DFT results

compound  case  functional  remark  result
zinc blende GaAs  Cu_Ga-v_As complex, charge -1, atom: Ga with 3 As at 2.51 to 2.62 Å and 1 Ga at 2.95 Å, 2.0 Å from the defect  PBEsol ΔSCF on r2SCAN geometries  such values missed their lab check, which had only other elements; one k-point can split like atoms by about 0.3 eV; less sure, as charge may have moved towards the hole  Ga 2p core-level binding energy shift from the defect-free crystal -0.38 eV
carbon-doped oxide (SiCOH) with one CH3 per Si (amorphous Si22C22O33H66 model)  reaction Si-CH3 + HBr → Si-Br + CH4 of one molecule with one Si-CH3 bond, one site picked for a low-lying TS, d(Si–C) = 1.84 Å, attacked Si bound to 3 O + 1 C, leaving C to 3 H + 1 Si, ∠Si–C–X = 111°, 111°, 112°  r2SCAN on r2SCAN+rVV10 geometries  the same calculation in r2SCAN+rVV10 missed its lab check on reaction energies; the glass is a bond-switching model  ΔE_r (free gas + empty glass → reacted glass + free gaseous byproduct, < 0 if favorable) -0.94 eV